Computed values

C-type Y2O3, Al_Y defect, charge +2, spin 1, on the Y site with 6 O at a mean 2.28 Å, about C2 symmetry, nucleus: Y with 6 O at 2.24 to 2.37 Å, 4.96 Å from the atom with the most spin, mean of 2 alike | DD-PBE0 on HSE06 geometries | atomic spin population (Voronoi partitioning): 0.001 electrons
rutile SnO2 in P4_2/mnm, Zn_Sn defect, charge +1, spin 3/2, about Cs symmetry, nucleus: Sn with 6 O at 2.02 to 2.18 Å, 3.7 Å from the atom with the most spin, mean of 2 alike | PBEsol on HSE06 geometries (remark: a lower, rearranged state exists; not a gapped ground state in this method) | atomic spin population (Voronoi partitioning): -0.005 electrons
monoclinic ZrO2, V_O-Si_Zr, charge -1, spin 1/2, on the O site with 3 Zr at a mean 2.09 Å, about C1 symmetry, nucleus: Si with 2 O at 1.69 to 1.72 Å and 1 Zr at 2.77 Å, part of the defect and with the most spin | HSE06 | atomic spin population (Voronoi partitioning): 0.484 electrons | atomic s spin population ρ_s (PAW sphere): 0.077 electrons | p-projected spin magnetization within the atom's PAW sphere: 0.161 electrons | atomic d spin population ρ_d (PAW sphere): 0.004 electrons
monoclinic HfO2 in P21/c, Nb on Hf's site next to interstitial H, charge +1, spin 1/2, about C1 symmetry, nucleus: Hf with 7 O at 2.04 to 2.24 Å, 3.41 Å from the atom with the most spin | HSE06 | atomic spin population (Voronoi partitioning): 0.003 electrons | atomic d spin population ρ_d (PAW sphere): 0.003 electrons
ZrSiO4 in I4_1/amd, V_Si-F_O, charge 0, spin 1/2, about Cs symmetry, nucleus: Si with 4 O at 1.62 to 1.64 Å, 3.38 Å from the atom with the most spin | HSE06 | atomic spin population (Voronoi partitioning): 0.000 electrons
HfZrO4 in Pc, Sc on Hf's site, polar orthorhombic phase, Hf and Zr in alternate (001) planes, charge 0, spin 1/2, about C1 symmetry, nucleus: Hf with 7 O at 2.03 to 2.25 Å, 2.25 Å from the atom with the most spin | HSE06 (remark: a lower, rearranged state exists) | atomic spin population (Voronoi partitioning): -0.012 electrons | p-projected spin magnetization within the atom's PAW sphere: -0.001 electrons | atomic d spin population ρ_d (PAW sphere): -0.011 electrons
Si, Pt_Si-Ga_Si, charge 0, spin 1/2, about Cs symmetry, nucleus: Pt with 3 Si at 2.33 to 2.35 Å and 1 Ga at 2.50 Å, part of the defect and with the most spin | r²SCAN on HSE06 geometries | atomic spin population (Voronoi partitioning): 0.201 electrons
alpha-Al2O3 in R-3c, Ga_Al-C_O, charge 0, spin 1, about C1 symmetry, nucleus: C with 1 Ga at 1.90 Å and 3 Al at 1.94 to 2.13 Å, part of the defect and with the most spin | r²SCAN on HSE06 geometries | atomic spin population (Voronoi partitioning): 1.418 electrons
rutile (TiO2), Os_Ti defect, charge +1, spin 3/2, about D2h symmetry, nucleus: Ti with 6 O at 1.93 to 2.00 Å, 3.59 Å from the atom with the most spin, mean of 4 alike | r²SCAN on HSE06 geometries | atomic spin population (Voronoi partitioning): 0.018 electrons
HfSiO4 in I4_1/amd, V_Si-P_Si, charge 0, spin 1/2, about C1 symmetry, nucleus: Hf with 8 O at 1.94 to 2.39 Å, 4.29 Å from the atom with the most spin | HSE06 | atomic spin population (Voronoi partitioning): 0.002 electrons | atomic d spin population ρ_d (PAW sphere): 0.003 electrons
3C-SiC, P_Si-B_C, 3C polytype, charge +1, spin 1/2, about Cs symmetry, nucleus: P with 3 C at 1.83 Å and 1 B at 1.86 Å, part of the defect, 1.86 Å from the atom with the most spin | r²SCAN on HSE06 geometries (remark: probably depends on the cell's size) | atomic spin population (Voronoi partitioning): 0.003 electrons
alpha-quartz SiO2 in P3_221, Na_i-Zr_Si, charge 0, spin 1/2, about C1 symmetry, nucleus: Si with 4 O at 1.58 to 1.63 Å, 3.32 Å from the atom with the most spin | HSE06 (remark: this charge is never the stable one) | atomic spin population (Voronoi partitioning): 0.001 electrons | atomic s spin population ρ_s (PAW sphere): 0.001 electrons | p-projected spin magnetization within the atom's PAW sphere: 0.001 electrons
AlN, Y_Al-Hf_Al, charge 0, spin 1/2, about C1 symmetry, nucleus: Y with 5 N at 2.16 to 2.99 Å, part of the defect, 3.1 Å from the atom with the most spin | DD-PBE0 on HSE06 geometries | atomic spin population (Voronoi partitioning): 0.216 electrons
A-La2O3, F_O-Al_La, charge 0, spin 1/2, on the O site with 6 La at a mean 2.73 Å, about C1 symmetry, nucleus: La with 7 O at 2.33 to 2.74 Å, 3.86 Å from the atom with the most spin | PBEsol on HSE06 geometries (remark: the cell is far too small for this state) | atomic spin population (Voronoi partitioning): 0.008 electrons
zincblende Si0.5Ge0.5 in F-43m, Zn_i defect, an ordered alloy, charge +1, spin 1/2, about Td symmetry, nucleus: Ge with 4 Si at 2.40 to 2.47 Å and 1 Zn at 2.83 Å, 2.83 Å from the atom with the most spin, mean of 6 alike | PBEsol on HSE06 geometries (remark: another electronic state than HSE06's; not a gapped ground state in this method) | atomic spin population (Voronoi partitioning): 0.004 electrons
C in Fd-3m, Mg on C's site next to Si on C's site, charge +1, spin 1/2, about Cs symmetry, nucleus: C with 4 C at 1.52 to 1.55 Å, 2.34 Å from the atom with the most spin, mean of 2 alike | r²SCAN on HSE06 geometries (remark: probably depends on the cell's size) | atomic spin population (Voronoi partitioning): 0.028 electrons